Simulation summary

## amorphous InGaZnO₄ with 6.9 OH groups/nm², C atom (in CH3; bonded to 3 H, and to Ga of the surface) of reacted GaMe3 (split into C2H6Ga (on O) and CH3 (on Ga)), surface coverage 0.86 nm⁻²
r2SCAN on r2SCAN+rVV10 geometries results
remark: one small patch, and a learned potential made the glass; the surface is metastable, as it has a lower form; other products may be lower
C Bader charge (ground state): -0.38 e
Bader charge on core-ionised C, counting the hole's positive charge: -1.24 e
Bader electrons gained by the adsorbate upon core-hole creation (overestimates the charge transfer): 0.37

## amorphous Ga-Zn mixed oxide with a molar Ga-to-Zn ratio of 1:5, Zn atom (bonded to 4 O; 3.78 Å from the defect) at interstitial H (charge -1; as H on metal; nearest metals Zn at 1.7 Å, Zn at 1.8 Å, Zn at 2.6 Å, Zn at 3.3 Å and Zn at 3.3 Å)
DFT-r2SCAN results
remark: not checked against measurements; a learned potential made the glass; usually not the lowest form at this charge; without the cell's charged background, about 0.2 eV higher per unit of positive charge; with the core hole its sign may differ
initial-state Zn 1s core-level binding energy shift relative to the Zn average in the defect-free film: 0.04 eV
initial-state Zn 1s core-level binding energy shift relative to the same atom in the defect-free structure: 0.02 eV

## gas-phase dissociative ionization e⁻ + InH2(OMe) → InH2⁺ + OCH3 + 2 e⁻
CCSD(T)//ωB97X-D3(BJ) results
remark: not checked against measurements
thermodynamic threshold (T = 0 K): 10.10 eV

## CHOH adsorbed on Si-terminated Mo5Si3(110)
rev-vdW-DF2 results
closest C(ads)–Mo(surf) contact: 2.12 angstrom
closest O(ads)–Si(surf) contact: 1.91 angstrom
intra-adsorbate C–H bond length: 1.10 angstrom
intra-adsorbate C–O bond length: 1.56 angstrom
intra-adsorbate O–H bond length: 0.99 angstrom

## gas-phase reaction Al(N(CH3)2)2Br → Al(N(CH3)2)Br + N(CH3)2
RPBE//PBE0-D3(BJ) results
remark: not checked against measurements
ΔH_298K of reaction: 305.1 kJ/mol

## Si3N4 on Si(111), Si atom (bonded to 4 N at 1.65 to 1.88 Å; 1.6 Å from the defect's centre; 1.5 Å into the amorphous Si3N4 from the interface) at an N dangling bond (backed by two Si) (charge -1; 0.8 Å into the amorphous Si3N4 from the interface) in a stack
r2SCAN ΔSCF on HSE06 geometries results
remark: atoms' shifts narrowly missed their lab check; one small model of the interface; the frozen core made Si's shifts 12% too large in test molecules
Si 2p binding energy shift with respect to the same atom without the defect: -1.13 eV

## encounter complex of Ru(CH₂CHCHCH₂)(CO)₂ and NH₃ en route to the oxidative-addition product RuH(CH₂CHCHCH₂)(NH₂)(CO)₂ in the gas phase, in the singlet electronic state
ωB97X-D3(BJ) results
r(N–H) of the scissile bond: 1.01 angstrom
N-H MBO (bond broken on reaction): 0.97
separation of the ruthenium and nitrogen atoms between which the reaction forms a bond: 2.23 angstrom
ruthenium-nitrogen bond order from Mayer analysis for the bond that the reaction forms: 0.35
separation of the ruthenium and hydrogen atoms between which the reaction forms a bond: 2.73 angstrom
ruthenium-hydrogen bond order from Mayer analysis for the bond that the reaction forms: 0.00

## α-PdCl₂, (110) surface, reaction Pd* + 2 Cl* + PMe3(g) → Pd vacancy + PdCl2(PMe3)(g) at a top Pd atom (originally bonded to 4 Cl), periodic surface cell, 1.55 nm² in area
RPBE//r2SCAN+rVV10 results
remark: not checked against measurements
ΔE_overall per atom removed: -0.23 eV